Simulation summary

Formula; Symmetry; System; Functional; Remark; Enthalpy of formation [eV/atom]; expt.
HfZr2VN4; Pmm2; -; DFT (PBEsol); -; -1.72; -
RbCrW2O8; P-3m1; -; PBE+U; -; -2.22; -
RuCo₃NiSi₁₀; Cm; -; DFT-LDA; doubtful: it includes the strain energy of another functional's geometry; -0.52; -
BaMnO₂S; P4/mmm; -; DFT (PBEsol); -; -1.57; -
PbSnZnS3; P3m1; -; rev-vdW-DF2; -; -0.57; -
GaIn2N3; P3m1; -; DFT (PBE); doubtful: it includes the strain energy of another functional's geometry; 0.00; -
SnZnSe2; P3m1; -; PET-OMat-S (machine-learned potential); -; -0.45; -
Sb₂Se₂Te; R3m; -; optB88-vdW; -; -0.22; -
NbSi₂O₆; C222; -; DFT (PBE); -; -2.56; -
CrTiCAs; R3m; -; DFT (PBEsol); -; -0.51; -
CoNiGeSi; P2₁/m; -; PET-OMat-S (machine-learned potential); -; -0.38; -
27R-carborundum; R3m; -; DFT (r2SCAN); -; -0.35; SiC (cubic, beta, F-43m): formation enthalpy = -65.3 kJ/mol, or -0.338 eV/atom (298.15 K)
Ti₆IrAu; Pm3̄; -; DFT (PBEsol); -; -0.49; -
K₂GeBr₆; Fm3̄m; -; DFT (PBE); -; -1.16; -
ScInYN₃; C2/m; -; DFT-LDA; -; -1.43; -
TaRu₂Al; P4/mmm; -; DFT (PBEsol); doubtful: it includes the strain energy of another functional's geometry; -0.64; -
AuNi₂Sn; P6̄m2; -; DFT (PBE); doubtful: it includes the strain energy of another functional's geometry; 0.01; -
AuInS₂; P3m1; -; DFT (PBEsol); -; -0.23; -
HfSnSi₂O₈; I4̄; -; SevenNet-0 (machine-learned potential); -; -2.60; -
HfSn₃O₈; Pmmm; -; vdW-DF-C09; doubtful: it includes the strain energy of another functional's geometry; -2.27; -
HfTiO₂S₂; Cmmm; -; DFT (PBE); -; -2.11; -
Cu₃Fe₃MoO₈; R3̄m; -; PBE+U; -; -1.32; -
CrGeO4; Cmmm; -; DFT (PBEsol); doubtful: it includes the strain energy of another functional's geometry; -1.86; -
Mg2InPO2; I4/mmm; -; MACE-MPA-0 (machine-learned potential); -; -1.62; -
Ti₃Nb₂C₂N₃; Imm2; -; DFT (r2SCAN); -; -1.37; -
Ag₃Cu₃Sn₂; R3̄m; -; DFT-LDA; doubtful: it includes the strain energy of another functional's geometry; 0.11; -
TlInV₂O₆; R3̄; R3̄ chemical order, 100% hetero-pairs; DFT (PBE); -; -1.59; -
Ga₅AlAs₆; P3m1; -; PET-OMat-S (machine-learned potential); -; -0.36; -
Ga₃Al₂As₂Sb₃; Imm2; -; DFT (PBEsol); -; -0.19; -
L12 Mg₃Sn; -; -; DFT-LDA; -; -0.19; -
AuAlSe2; P-3m1; -; DFT (r2SCAN); -; -0.34; -
TlInSSe; P4/mmm; -; PET-OMat-S (machine-learned potential); -; -0.32; -